Q: What does r2SCAN ΔSCF give for the (C_O + Si_Hf) complex in ZrHfO4 (space group Pc) (polar orthorhombic phase, Hf and Zr in alternate (001) planes, charge +2, on the O site with 2 Hf at 2.12 to 2.24 Å and 2 Zr at 2.15 to 2.26 Å, atom: Si with 4 O at 1.69 to 1.90 Å and 1 C at 1.87 Å, part of the defect) (remark: such values missed their lab check; the frozen core may make Si's shifts 10 to 20% too large)?
A: The ΔE_B(Si 2p) relative to Si_Hf (q = 0) is -0.52 eV, the initial-state contribution to the Si 2p core-level shift relative to substitutional Si on the Hf site in charge state 0 is -0.12 eV and the final-state relaxation contribution to the Si 2p BE shift (reference: Si on the Hf sublattice at charge 0) is -0.40 eV.

Task: estimate the r2SCAN ΔSCF on HSE06 geometries result for a Si atom (bonded to 3 O at 1.62 to 1.69 Å and 1 Si at 2.38 Å; 1.3 Å from the defect's centre; 1.1 Å into the amorphous SiO2 from the SiO2/HfO2 interface nearest the channel's upper face) at an O vacancy (charge 0; 2.1 Å into the amorphous SiO2 from the SiO2/HfO2 interface nearest the channel's upper face) in a stack of HfO2/SiO2 on a (001)-oriented silicon substrate (remark: atoms' shifts narrowly missed their lab check; one small model of the interface; the frozen core made Si's shifts 12% too large in test molecules; includes this model's interface dipole).
Answer: Si 2p binding energy shift with respect to the average in the interior of defect-free silicon 3.02 eV

Task: estimate the PBEsol ΔSCF on HSE06 geometries result for a Si atom (bonded to 4 Si at 2.34 to 2.56 Å; 2.1 Å from the defect's centre; 6.3 Å into the Si from the interface) at a Si vacancy (charge -2; 7.7 Å into the Si from the interface) in a stack of SiO2 on Si(001) under 1.5% biaxial compression (remark: atoms' shifts narrowly missed their lab check; one small model of the interface; the frozen core made Si's shifts 12% too large in test molecules).
Answer: change in the same atom's Si 2p binding energy on introducing the defect -0.84 eV, initial-state contribution to the Si 2p core-level shift relative to the same atom without the defect -0.71 eV and contribution of final-state screening to the silicon 2p XPS shift compared with the same atom without the defect -0.13 eV

Q: What does HSE06 ΔSCF give for a Si atom (bonded to 1 H at 1.80 Å and 4 C at 1.89 to 1.93 Å; bonded to the added H; 5.3 Å into the 4H-SiC from the interface) at interstitial H (charge -1; 6.8 Å into the 4H-SiC from the interface) in a stack of nitrided SiO2 film on a 4H-SiC(11-20) substrate (remark: atoms' shifts narrowly missed their lab check; one small model of the interface; the frozen core made Si's shifts 12% too large in test molecules)?
A: The E_B(Si 2p) − ⟨E_B⟩(Si 2p inside defect-free 4H-SiC) is -0.66 eV.

Q: What does PBEsol ΔSCF on r2SCAN geometries give for the (As_B + Si_B) complex in c-BAs (charge -1, atom: Si with 5 As at 2.27 to 2.52 Å, part of the defect) (remark: such values missed their lab check; one k-point can split like atoms by about 0.3 eV; the frozen core may make Si's shifts 10 to 20% too large; less sure, as charge may have moved towards the hole)?
A: The ΔE_B(Si 2p) relative to Si_B (q = +1) is -1.38 eV.

Q: What does r2SCAN ΔSCF on HSE06 geometries give for a Si atom (bonded to 4 O at 1.58 to 1.69 Å; 2.6 Å from the defect's centre; 0.9 Å into the amorphous SiO2 from the interface) at an O vacancy (charge +2; 0.4 Å into the orthorhombic Hf0.5Zr0.5O2 from the interface) in a stack of orthorhombic Hf0.5Zr0.5O2(100)/amorphous SiO2 stack (remark: atoms' shifts narrowly missed their lab check; one small model of the interface; the alloy is an ordered stand-in; the frozen core made Si's shifts 12% too large in test molecules)?
A: The Si 2p core-level shift with respect to the mean binding energy in the interior of a-SiO2 without the defect is 0.64 eV.

Task: estimate the r2SCAN ΔSCF on HSE06 geometries result for a Si atom (bonded to 1 H at 1.47 Å and 3 O at 1.60 to 1.64 Å; bonded to the added H; 1.3 Å into the amorphous SiO2 from the interface) at an O vacancy with added 2 H (charge 0; 0.6 Å into the amorphous HfO2 from the interface) in a stack of all-amorphous HfO2-on-SiO2 stack (remark: atoms' shifts narrowly missed their lab check; one small model of the interface; includes a wider rearrangement of the stack; the frozen core made Si's shifts 12% too large in test molecules).
Answer: Si 2p core-level shift with respect to the mean binding energy in the interior of a-SiO2 without the defect -0.25 eV

Q: What does HSE06 ΔSCF give for a Si atom (bonded to 4 N at 1.71 to 1.84 Å; 3.1 Å from the defect's centre; 6.9 Å into the amorphous Si3N4 from the other interface) at an N vacancy (charge -2; spin moment 1 μB; 4.6 Å into the amorphous Si3N4 from the interface) in a stack of SiO2/Si3N4 stack (remark: atoms' shifts narrowly missed their lab check; one small model of the interface; the mean of any spin-split line; atoms move off their sites; the frozen core made Si's shifts 12% too large in test molecules)?
A: The change in the same atom's Si 2p binding energy on introducing the defect is -1.32 eV.

Q: What does r2SCAN ΔSCF on HSE06 geometries give for a Si atom (bonded to 5 O at 1.61 to 1.96 Å; 1.3 Å into the amorphous SiO2 from the interface) in a stack of amorphous SiO2 layer on rutile SnO2(101) (remark: atoms' shifts narrowly missed their lab check; one small model of the interface; the frozen core made Si's shifts 12% too large in test molecules)?
A: The Si 2p binding energy shift relative to the average inside the amorphous SiO2 is 0.16 eV.

Task: estimate the r2SCAN ΔSCF on HSE06 geometries result for a Si atom (bonded to 3 Si at 2.35 to 2.49 Å; 2.1 Å from the defect's centre; 0.6 Å into the Si from the interface) at a Si vacancy (charge 0; 2.0 Å into the Si from the interface) in a stack of fully strained Si0.5Ge0.5 on Si(001) (remark: atoms' shifts narrowly missed their lab check; one small model of the interface; the frozen core made Si's shifts 12% too large in test molecules).
Answer: change in the same atom's Si 2p binding energy on introducing the defect -0.23 eV

Q: What does r2SCAN ΔSCF on HSE06 geometries give for a Si atom (bonded to 1 H at 1.48 Å, 2 Si at 2.34 to 2.36 Å and 1 Ge at 2.39 Å; bonded to the added H; 1.5 Å into the Si0.75Ge0.25 from the Si0.75Ge0.25/SiO2 interface at the channel's upper face) at a Si vacancy with added 3 H (charge 0; spin moment 1 μB; 2.9 Å into the Si0.75Ge0.25 from the Si0.75Ge0.25/SiO2 interface at the channel's upper face) in a stack of HfO2/SiO2/Si0.75Ge0.25(001) (channel strained to Si) (remark: atoms' shifts narrowly missed their lab check; one small model of the interface; the alloy is an ordered stand-in; the mean of any spin-split line; the frozen core made Si's shifts 12% too large in test molecules)?
A: The change in the same atom's Si 2p binding energy on introducing the defect is -0.06 eV.

Q: What does r2SCAN ΔSCF on HSE06 geometries give for a Si atom (bonded to 3 O at 1.63 to 1.65 Å and 1 Si at 2.52 Å; 1.3 Å from the defect's centre; 4.7 Å into the amorphous SiO2 from the interface) at an O vacancy (charge 0; 5.6 Å into the amorphous SiO2 from the interface) in a stack of SiO2 on Si0.75Ge0.25(001) strained to Si (remark: atoms' shifts narrowly missed their lab check; one small model of the interface; the alloy is an ordered stand-in; the frozen core made Si's shifts 12% too large in test molecules)?
A: The change in the same atom's Si 2p binding energy on introducing the defect is -0.66 eV.

Q: What does HSE06 ΔSCF on r2SCAN geometries give for Ge on La's site next to Si on La's site in hexagonal La2O3 (space group P-3m1) (charge 0, atom: Si with 4 O at 1.64 to 1.67 Å, part of the defect) (remark: such values missed their lab check; the frozen core may make Si's shifts 10 to 20% too large)?
A: The ΔE_B(Si 2p) relative to Si_La (q = +1) is -0.37 eV.

Task: estimate the HSE06 ΔSCF result for a Si atom (bonded to 4 Si at 2.36 to 2.51 Å; 4.2 Å from the defect's centre; 8.1 Å into the Si from the other interface) at interstitial H (charge -1; 8.1 Å into the Si from the interface) in a stack of Si3N4/Si(001) interface (remark: atoms' shifts narrowly missed their lab check; one small model of the interface; the frozen core made Si's shifts 12% too large in test molecules).
Answer: Si 2p binding energy shift with respect to the average in the interior of defect-free silicon -0.75 eV

Q: What does PBEsol ΔSCF on HSE06+D3(BJ) geometries give for a Si atom (bonded to 4 O at 1.58 to 1.76 Å; 2.3 Å from the defect's centre; 2.9 Å into the amorphous SiO2 from the interface) at an O vacancy (charge +2; 2.7 Å into the amorphous SiO2 from the interface) in a stack of a-SiO2/ML-MoS2 (remark: atoms' shifts narrowly missed their lab check; one small model of the interface; atoms move off their sites; not converged with the cell's size; the frozen core made Si's shifts 12% too large in test molecules)?
A: The change in the same atom's Si 2p binding energy on introducing the defect is 1.22 eV, the initial-state contribution to the Si 2p core-level shift relative to the same atom without the defect is 1.96 eV and the contribution of final-state screening to the silicon 2p XPS shift compared with the same atom without the defect is -0.74 eV.

Q: What does HSE06 ΔSCF on r2SCAN geometries give for B on Si's site next to S on C's site in 4H-SiC (space group P63mc) (4H polytype, charge +1, on the Si site with 4 C at 1.88 to 1.89 Å and the C site with 4 Si at 1.88 to 1.90 Å, atom: Si with 3 C at 1.84 Å and 1 S at 2.18 Å, 2.2 Å from the defect) (remark: such values missed their lab check; the frozen core may make Si's shifts 10 to 20% too large)?
A: The silicon 2p core-electron binding energy minus its value at the same site in the defect-free lattice is 0.96 eV and the Si 2p BE shift referenced to the mean over Si sites in the pristine host is 0.94 eV.